Bi2TiAlO6 (I4/m); LDA; unit-cell edge length a 5.327 Å; lattice constant c 7.821 Å; ρ_calc 8.810 g cm⁻³; mean distance to the closest neighbouring atom 2.017 Å; minimum first-shell distance around Ti 1.958 Å; longest Ti–neighbour distance in the first coordination sphere 1.989 Å
Co2PdNi2 (R-3m), +2% biaxial strain in the (0001) plane; PBEsol; D(E) averaged from about 0.2 eV below to about 0.2 eV above E_F 1.305 states/eV per atom; spin polarization ratio near the Fermi energy -74.76 %; maximum spin magnetic moment on a single atom 1.790 μ_B; strain-induced change in total energy 11.84 meV/atom; average in-plane normal stress (+ tensile, − compressive) 8.085 GPa
Pt3Fe (Cmmm), +3% biaxial strain in the (001) plane; PBEsol; calculated band gap 0.00 eV
Co4Pd8PbSb3 (Pmm2); PBE; volume per atom 15.9 Å³/atom
HO (P41212); SevenNet-l3i5+D3(BJ) (machine-learned potential); incompressibility 17 GPa [measured: bulk modulus = 13.6 GPa (solid)]
NbMoS3Se, 2D form, +1% biaxial strain in its plane; GFN1-xTB (tight binding); D(E) averaged from about 0.2 eV below to about 0.2 eV above E_F 0.897 states/eV per atom; strain-induced change in total energy 2.157 meV/atom; mean normal membrane stress (tension positive) 0.788 N/m
NaSi5 (P-421m); r2SCAN; ρ_calc 2.500 g cm⁻³; mean distance to the closest neighbouring atom 2.415 Å; unit-cell edge length a 5.365 Å; lattice constant c 7.543 Å; mean first-shell distance at the Si site 2.579 Å
BAlP2 (P3m1); GW (G₀W₀@PBE); calculated band gap 1.10 eV
VFe2Al (Fm-3m), -4.5% uniaxial strain along [001]; PBEsol; wavenumber of the lowest-lying optical phonon at the Brillouin zone centre (negative if imaginary) 236.3 cm-1
PTaBr8 (P2/m); PET-OMat-S+D3(BJ) (machine-learned potential); wavenumber of the lowest-lying optical phonon at the Brillouin zone centre (negative if imaginary) -91.56 cm-1
W2MoSi6 (C222); CHGNet 0.3.0 (machine-learned potential); volume per atom 13.6 Å³/atom
PdS (P63/mmc); MACE-MPA-0 (machine-learned potential); formation energy from the elements -0.16 eV atom⁻¹ [measured: PdS (P42/m): formation enthalpy = -75 kJ/mol]
GaBP2 (R3m); MACE-MPA-0 (machine-learned potential); volume per atom 15.8 Å³/atom
TiNbCo4Al2 (P-4m2), -0.5% biaxial strain in the (001) plane; PET-OMat-S (machine-learned potential); strain-induced change in total energy 0.589 meV/atom; average in-plane normal stress (+ tensile, − compressive) -1.463 GPa
TiGeO4 (Pmn21); PBEsol; ρ_calc 5.155 g cm⁻³; mean distance to the closest neighbouring atom 1.904 Å; unit-cell edge length a 2.910 Å; lattice constant b 9.044 Å; lattice constant c 4.516 Å; ⟨d_NN⟩ (Ti site, 6-fold coordination) 1.951 Å
Hf3TiN4 (Cmmm), +1% biaxial strain in the (100) plane; PBE; D(E) averaged from about 0.2 eV below to about 0.2 eV above E_F 0.372 states/eV per atom; strain-induced change in total energy 3.418 meV/atom; average in-plane normal stress (+ tensile, − compressive) 5.049 GPa
Hg2Cd2SeSTe2 (Pmm2), -0.5% biaxial strain in the (001) plane; LDA; longest Hg–neighbour distance in the first coordination sphere 2.771 Å; ε_zz (z normal to the (001) plane) 0.734 %
LaYO3 (P3m1), +4.5% biaxial strain in the (10-10) plane, other dimensions held; r2SCAN; effective mass of electrons 0.96 m0
CdMgSSe (P3m1), +1% uniaxial strain along [1-100]; HSE06; calculated lowest direct bandgap 2.142 eV
W4Se5Te3 (Cm); rev-vdW-DF2 (remark: doubtful); effective mass of electrons 0.45 m0
Hf3Nb2Ga3 (P63/mcm); LDA; formation energy from the elements -0.51 eV atom⁻¹
InGa2Sb3 (Imm2); PBEsol; unit-cell edge length a 4.417 Å; lattice constant b 13.25 Å; lattice constant c 6.251 Å; ρ_calc 5.624 g cm⁻³; mean distance to the closest neighbouring atom 2.673 Å; minimum first-shell distance around Sb 2.648 Å
Pb2ZrTiO6 (Pmm2), -0.5% biaxial strain in the (001) plane; HSE06; calculated band gap 3.45 eV
SnSe, 2D form; HSE06; calculated band gap 1.51 eV